[r2SCAN + T-matrix and Boltzmann transport] ZnInGaO4 (R3m), Ag on Zn's site, ordered model, charge +1, no free-carrier scattering, averaged over directions (remark: this method missed its lab check on dopants that give free carriers; the defect's scattering is probably a little low; the real, disordered material conducts heat much less well): lattice thermal conductivity at 300 K (1e17 defects/cm³) = 24.0 W/(m K), lattice thermal conductivity at 300 K (1e18 defects/cm³) = 23.8 W/(m K), lattice thermal conductivity at 300 K (1e19 defects/cm³) = 22.7 W/(m K), lattice thermal conductivity at 300 K (1e20 defects/cm³) = 18.3 W/(m K), lattice thermal conductivity at 300 K (1e21 defects/cm³) = 10.6 W/(m K)
[r2SCAN + T-matrix and Boltzmann transport] zinc-blende ZnSe, P_Se center, charge -1, no free-carrier scattering, 1e20 defects/cm³ (remark: this method missed its lab check on dopants that give free carriers; the defect's scattering is probably a little low): lattice thermal conductivity at 300 K (free paths limited by boundaries to 20 nm) = 3.83 W/(m K), lattice thermal conductivity at 300 K (free paths limited by boundaries to 100 nm) = 7.51 W/(m K), lattice thermal conductivity at 300 K (free paths limited by boundaries to 1000 nm) = 12.6 W/(m K)
[r2SCAN + T-matrix and Boltzmann transport] 4H-silicon carbide, Ru_Si center, 4H polytype, hexagonal (h) Si site, charge +1, 1 unpaired electron, no free-carrier scattering, 1e20 defects/cm³, averaged over directions (remark: this method missed its lab check on dopants that give free carriers; the defect's scattering is probably a little low; leaves out scattering by the defect's spin or reorientation; rough, as its electronic state depends on the k-points; sensitive to a small gap between the defect's levels): lattice thermal conductivity at 300 K (with only the defect's force-constant change) = 291 W/(m K)
[HSE06 (partly with r2SCAN force constants) + T-matrix and Boltzmann transport] hexagonal gallium nitride, Pt_Ga center, charge -1, 2 unpaired electrons, no free-carrier scattering, averaged over directions (remark: the same calculation in r2SCAN missed its lab check on dopants that give free carriers; the defect's scattering is probably a little low; leaves out scattering by the defect's spin or reorientation): lattice thermal conductivity at 300 K (1e17 defects/cm³) = 233 W/(m K), lattice thermal conductivity at 300 K (1e18 defects/cm³) = 213 W/(m K), lattice thermal conductivity at 300 K (1e19 defects/cm³) = 156 W/(m K), lattice thermal conductivity at 300 K (1e20 defects/cm³) = 63.2 W/(m K)
[r2SCAN + T-matrix and Boltzmann transport] bixbyite In2O3 (Ia-3), interstitial Na, charge +1, no free-carrier scattering, 1e20 defects/cm³ (remark: this method missed its lab check on dopants that give free carriers; the defect's scattering is probably a little low): lattice thermal conductivity at 300 K (free paths limited by boundaries to 20 nm) = 3.51 W/(m K), lattice thermal conductivity at 300 K (free paths limited by boundaries to 100 nm) = 5.81 W/(m K), lattice thermal conductivity at 300 K (free paths limited by boundaries to 1000 nm) = 9.81 W/(m K)
[PBEsol (partly with r2SCAN force constants) + T-matrix and Boltzmann transport] α-Al2O3 (R-3c), As on O's site, neutral, 1 unpaired electron, 1e20 defects/cm³, averaged over directions (remark: the same calculation in r2SCAN missed its lab check; leaves out scattering by the defect's spin or reorientation): lattice thermal conductivity at 300 K (with only the defect's mass change) = 30.5 W/(m K), lattice thermal conductivity at 300 K (with only the defect's force-constant change) = 25.8 W/(m K)
[HSE06 (partly with r2SCAN force constants) + T-matrix and Boltzmann transport] rutile GeO2 (P42/mnm), vacancy on O's site, neutral, averaged over directions (remark: the same calculation in r2SCAN missed its lab check; a lower structure may have been missed; this charge state may not be the stable one): lattice thermal conductivity at 300 K (1e17 defects/cm³) = 52.4 W/(m K), lattice thermal conductivity at 300 K (1e18 defects/cm³) = 52.1 W/(m K), lattice thermal conductivity at 300 K (1e19 defects/cm³) = 49.6 W/(m K), lattice thermal conductivity at 300 K (1e20 defects/cm³) = 37.1 W/(m K), lattice thermal conductivity at 300 K (1e21 defects/cm³) = 17.0 W/(m K)
[r2SCAN + T-matrix and Boltzmann transport] B4 zinc oxide, Ni_i center, charge +2, 2 unpaired electrons, no free-carrier scattering, 1e20 defects/cm³, averaged over directions (remark: this method missed its lab check on dopants that give free carriers; the defect's scattering is probably a little low; leaves out scattering by the defect's spin or reorientation): lattice thermal conductivity at 300 K (with only the defect's force-constant change, as if it had no mass) = 29.3 W/(m K)
[PBEsol (partly with r2SCAN force constants) + T-matrix and Boltzmann transport] rutile tin dioxide (P4_2/mnm, No. 136), Cl_O center, charge +1, no free-carrier scattering, averaged over directions (remark: the same calculation in r2SCAN missed its lab check on dopants that give free carriers; the defect's scattering is probably a little low): lattice thermal conductivity at 300 K (1e17 defects/cm³) = 38.4 W/(m K), lattice thermal conductivity at 300 K (1e18 defects/cm³) = 38.3 W/(m K), lattice thermal conductivity at 300 K (1e19 defects/cm³) = 37.3 W/(m K), lattice thermal conductivity at 300 K (1e20 defects/cm³) = 31.2 W/(m K), lattice thermal conductivity at 300 K (1e21 defects/cm³) = 16.8 W/(m K)
[PBEsol (partly with r2SCAN force constants) + T-matrix and Boltzmann transport] ZnTe (F-43m), Al on Zn's site, charge +1, no free-carrier scattering (remark: the same calculation in r2SCAN missed its lab check on dopants that give free carriers; the defect's scattering is probably a little low): lattice thermal conductivity at 300 K (1e17 defects/cm³) = 21.6 W/(m K), lattice thermal conductivity at 300 K (1e18 defects/cm³) = 21.6 W/(m K), lattice thermal conductivity at 300 K (1e19 defects/cm³) = 21.4 W/(m K), lattice thermal conductivity at 300 K (1e20 defects/cm³) = 19.6 W/(m K), lattice thermal conductivity at 300 K (1e21 defects/cm³) = 12.0 W/(m K)
[PBEsol (partly with r2SCAN force constants) + T-matrix and Boltzmann transport] baddeleyite-type hafnium oxide, Cu_Hf center, charge -2, 1 unpaired electron, Cu relaxed off the site, no free-carrier scattering, 1e20 defects/cm³, averaged over directions (remark: the same calculation in r2SCAN missed its lab check on dopants that give free carriers; the defect's scattering is probably a little low; leaves out scattering by the defect's spin or reorientation; the host's anharmonic force constants fit less well than usual): lattice thermal conductivity at 300 K (free paths limited by boundaries to 20 nm) = 4.49 W/(m K), lattice thermal conductivity at 300 K (free paths limited by boundaries to 100 nm) = 6.57 W/(m K), lattice thermal conductivity at 300 K (free paths limited by boundaries to 1000 nm) = 8.97 W/(m K)
[HSE06 (partly with r2SCAN force constants) + T-matrix and Boltzmann transport] w-aluminum nitride, Au_i center, charge +1, no free-carrier scattering, 1e20 defects/cm³, averaged over directions (remark: the same calculation in r2SCAN missed its lab check on dopants that give free carriers; the defect's scattering is probably a little low; rough, as an atom is too loosely held to be harmonic): lattice thermal conductivity at 300 K (free paths limited by boundaries to 20 nm) = 24.6 W/(m K), lattice thermal conductivity at 300 K (free paths limited by boundaries to 100 nm) = 44.9 W/(m K), lattice thermal conductivity at 300 K (free paths limited by boundaries to 1000 nm) = 62.9 W/(m K)